Crystal  Space group  Case  Method  Remark  Result
AlSb  F-43m, cubic  struck Al lattice atom, one simulation of a primary knock-on atom with 4 bonds to antimony, 0 K cell of 144 atoms, launched with 14.3 eV roughly 3° off [100] and 53° from head-on toward a bonded neighbor, launch line passing 2.0 Å from the antimony atom 4.7 Å ahead  PBEsol on r2SCAN geometries  not checked against measurements; run without spin, though a magnetic state lies lower  total formation energy of the relaxed residual defects 3.81 eV
GaN  P63mc, hexagonal  struck Ga lattice atom, WZ, 4 bonds to N, 192-atom cell, 0 K, knock-on ≈3° off [0001], 3° from head-on with a bonded atom, impact parameter b = 0.1 Å to N 1.9 Å ahead  r2SCAN molecular dynamics  not checked against measurements  E_stored (relaxed defects, E_PKA = 42.8 eV) 8.15 eV
Sb2Te3  -  recoiling Sb atom, tetradymite structure, bonded to 6 Te, 140-atom cell at 0 K, at r2SCAN+rVV10's lattice, kicked about 3° off [10-10], 42° from pointing at a bonded neighbour, on a line that passes 2.1 Å from the Te atom 2.4 Å ahead  r2SCAN molecular dynamics  not checked against measurements  E_stored (relaxed defects, E_PKA = 9.95 eV) 1.12 eV
WS2  -  struck W lattice atom, 2H form, one trajectory with 32.6 eV transferred to an atom bound to 6 sulfur atoms, supercell of 150 atoms at 0 K on the r2SCAN+rVV10 lattice, initial momentum approx. 3° off [-1010] and 38° off the direction toward a bonded neighbour, its line passing 1.5 Å from the S site 1.9 Å further on  RPBE on r2SCAN geometries  not checked against measurements; run without spin, though a magnetic state lies lower  total formation energy of the relaxed residual defects 10.06 eV
InP  F-43m, cubic  struck P lattice atom, 15.7 eV PKA bonded to 4 In, 144-atom supercell, 0 K, recoil along [-0.08 -1 -0.75], 33° from the direction to a bonded neighbor, impact parameter 0.7 Å relative to the P atom 4.1 Å ahead, single trajectory  HSE06 on r2SCAN geometries  not checked against measurements  total formation energy of the relaxed residual defects 3.84 eV
AlAs  F-43m, cubic  struck As lattice atom, E_PKA = 14.3 eV, one run, T = 0 K, 144 atoms, CN = 4 (Al), initial velocity along [1 0.08 0.09], 55° off the PKA→bonded neighbor vector, impact parameter b = 1.5 Å to Al 4.5 Å ahead  HSE06 on r2SCAN geometries  not checked against measurements  total formation energy of the relaxed residual defects 7.72 eV
GaSb  F-43m, cubic  struck Sb lattice atom, 13.1 eV PKA bonded to 4 Ga, 144-atom supercell, 0 K, recoil along [0.75 0.4 1], 54° from the direction to a bonded neighbor, impact parameter 1.4 Å relative to the Sb atom 4.1 Å ahead, single trajectory  RPBE on r2SCAN geometries  not checked against measurements  total formation energy of the relaxed residual defects 1.26 eV
Si2N2O  -  struck Si lattice atom, sinoite structure with axes ordered c < b < a, struck atom with 3 N and 1 O neighbours, 200-atom supercell at 0 K, kicked along [-0.25 0.69 1], 46° from pointing at a bonded neighbour, on a path that misses the O atom 3.3 Å ahead by 0.5 Å, one trajectory after a 46.9 eV recoil  PBEsol on r2SCAN geometries  not checked against measurements  total formation energy of the relaxed residual defects 7.47 eV
GaP  F-43m, cubic  struck P lattice atom, E_PKA = 17.2 eV, one run, T = 0 K, 144 atoms, CN = 4 (Ga), initial velocity along [0.17 -1 0.01], 48° off the PKA→bonded neighbor vector, impact parameter b = 1.6 Å to Ga 4.2 Å ahead  PBEsol on r2SCAN geometries  not checked against measurements  total formation energy of the relaxed residual defects 6.92 eV
WSe2  -  recoiling W atom, 2H polytype, bonded to 6 Se, 150-atom cell at 0 K, at r2SCAN+rVV10's lattice, kicked about 3° off [10-10], 65° from pointing at a bonded neighbour, on a line that passes 1.5 Å from the W atom 2.9 Å ahead, one trajectory after a recoil of 29.7 eV  PBEsol on r2SCAN geometries  not checked against measurements  total formation energy of the relaxed residual defects 8.72 eV